Calculated properties

crystal & symmetry & system & method & remark & result \\
\hline
β-Si$_{3}$N$_{4}$ & No. 176 & Pb dopant on a Si site (Pb$_{\mathrm{Si}}$), defect conc. 1E20/cm³, charge 0 & r2SCAN + T-matrix and Boltzmann transport & this method missed its lab check; this method makes the pure crystal's conductivity far too high & mean phonon scattering rate at 2 THz due solely to defect-induced IFC changes 0.93 ns⁻¹; mean phonon scattering rate at 3 THz due solely to defect-induced IFC changes 14 ns⁻¹; mean phonon scattering rate at 4 THz due solely to defect-induced IFC changes 27 ns⁻¹; mean phonon scattering rate at 6 THz due solely to defect-induced IFC changes 180 ns⁻¹; mean phonon scattering rate at 8 THz due solely to defect-induced IFC changes 170 ns⁻¹; mean phonon scattering rate at 12 THz due solely to defect-induced IFC changes 110 ns⁻¹ \\
AlN(10$\bar{1}$0) slab with a single H adsorbed on every top-layer N and a single NH$_{2}$ on every top-layer Al & - & band of the bend of NH bonded to three Al (the 3rd highest in wavenumber of 4 such; 2 modes per cell) at the reacting site before the step N-H* + N-Hf(NH2)3* → (N)2Hf(NH2)2* + NH3 (earlier: HfCl4 binds at N-H and loses Cl as HCl, then NH3 replaces the grafted group's Cl with NH2, releasing HCl (three times)), slab model with a cell area of 0.9 nm² & r2SCAN+rVV10 & not checked against measurements & surface-normal component of the infrared intensity per cell 38 km/mol \\
zinc-blende SiGe & - & Si vacancy defect complexed with O in an interstitial position (Vac$_{\mathrm{Si}}$–O$_{\mathrm{i}}$), ordered alloy, total magnetic moment 1 μB for q = -1 and 0 μB for q = -2 & HISS & the same atoms are lower as another defect; such values missed their lab check & emission bandwidth at 0 K for hole capture by a center of charge -2 0.12 eV \\
Au & Fm-3m & Ir migration by the vacancy mechanism, on Au's site, paired with a vacancy of Au & r²SCAN & - & Bader charge on Ir at the saddle point 0.04 e; μ(Ir) at the transition state 0 μB; relaxation volume at the saddle point -5.7 Å³; shortest Ir-Au interatomic distance at the saddle point 2.67 Å \\
bare, unpassivated amorphous HfO$_{2}$ & - & S atom (in C2H5S; bonded to C, and to Hf of the surface) of reacted EtSH (split into C2H5S (on Hf) and H (on O)), adsorption density 0.84 nm⁻² & PBEsol ΔSCF on r2SCAN+rVV10 geometries & not checked against measurements; one small patch, and a learned potential made the glass; other products may be lower & ΔE$_{B}$(S 2p3/2) relative to S bound to H and C in C₂H₅SH(g) -2.65 eV \\
zinc-blende GaP & - & Mg dopant on a Ga site complexed with a Mg dopant on a Ga site (Mg$_{\mathrm{Ga}}$–Mg$_{\mathrm{Ga}}$), charge -1, spin 1/2, about C2v symmetry, nucleus: P with 2 Ga at 2.30 to 2.31 Å and 2 Mg at 2.49 to 2.50 Å, with the most spin & HSE & probably depends on the cell's size; the isotropic part lacks core polarization & ³¹P HFC A$_{xx}$ (principal value of smallest magnitude) -70.6 MHz; intermediate-magnitude principal value of the ³¹P hyperfine tensor -73.1 MHz; largest-magnitude eigenvalue of A(³¹P) 311 MHz \\
second transition state in the aqueous cleavage of the Si-O bond of SiF3-OZr(OH)3 (a cluster model of a silicate of Zr) by water (helped by H3PO4) & - & 3 further explicit waters, etchant at 1 mol/L, associative path; at this point: H transfer & ωB97M-V/SMD//B3LYP-D4 & - & Si-O Wiberg bond order (bond to the leaving group) 0.67; IAO atomic charge at the Si centre 1.99 e; leaving-oxygen IAO charge -0.91 e \\
gaseous MgCp(vinyl) & - & name: (cyclopentadienyl)(vinyl)magnesium & CCSD(T)//ωB97X-D3(BJ) & not checked against measurements & VIE 8.90 eV; ionization energy (adiabatic) 8.28 eV \\
dicobalt hexacarbonyl tert-butylacetylene adsorbed on bare Pd(111) & - & coverage 0.61 per nm², intact & r2SCAN+rVV10 & partly dissociated, with a bond stretched by over 18% & q$_{ads}$ (Bader, net) -0.36 e; change in work function on adsorption (ΔΦ) -0.09 eV \\
bare CoSi2(111), ending in a Si-Co-Si trilayer & - & ordered monolayer of the thiol C8H18S (R-SH → RS* + ½ H2, R = octyl), areal density 5.47 nm⁻², 2-molecule supercell & rev-vdW-DF2 & this kind of calculation missed its lab check; such changes were mostly too negative & ΔWF upon coating -2.39 eV \\
atomic Cl adsorbed on Si-terminated TaSi2(10-12) precovered with 3.9 N(CH3)2 per nm² & - & 1.53 nm² cell & r2SCAN+rVV10//rev-vdW-DF2 & the same calculation in rev-vdW-DF2 missed its lab check on clean surfaces & adsorbate binding energy (negative = attractive) -3.60 eV; change in adsorbate binding energy from the clean surface (positive = weakened, negative = strengthened) 0.13 eV \\
CH$_{3}$NH$_{2}$(ads) on Ni$_{2}$Al$_{3}$(10$\bar{1}$1) with Al termination & - & - & detailed balance with unit sticking on r2SCAN+rVV10//rev-vdW-DF2 & the same calculation in rev-vdW-DF2 missed its lab check on binding energies & log10 of the desorption rate constant in s⁻¹ at 200 °C 2.4; log10 of the desorption rate constant in s⁻¹ at 300 °C 4.8; log10 of the desorption rate constant in s⁻¹ at 400 °C 6.4 \\